Calculated properties

When WSSe (#187) (ordered, space group P-6m2, 30% unlike pairs) is calculated with PBE+D3(BJ), the ρ is 8.780 g cm⁻³ and the ⟨d_NN⟩ is 2.473 Å.